Calculated properties

At the rev-vdW-DF2 level, Sc2Sb2S3Te3 (space group P2/m, monoclinic) shows a calculated band gap of 0.00 eV.

At the HSE06 level, InLuCs2I6 (space group I4/mmm, tetragonal) shows a calculated band gap of 3.17 eV.

According to PBE0, Mg2Sn3Se2Te3 (space group Immm, orthorhombic) (biaxially strained by +1.5% in the (001) plane) has a calculated band gap of 1.29 eV.

At the HSE06 level, GaHf2N (space group R3m, rhombohedral) (fixed Hf2AlN cell) shows a calculated band gap of 0.00 eV.

According to r2SCAN+rVV10, C10H10O4Se2 (space group P-1, triclinic) has a calculated band gap of 3.00 eV.

According to HSE06, Au2RbPSe4 (space group I222, orthorhombic) (+2.25% biaxial strain parallel to (001), zero out-of-plane strain) has a calculated band gap of 2.22 eV.

According to TASK, TlCsF2 (space group Amm2, orthorhombic) has a calculated band gap of 5.30 eV.

At the HSE06+D3 level, C10H2F4O2Te (space group P-1, triclinic) shows a calculated band gap of 3.66 eV.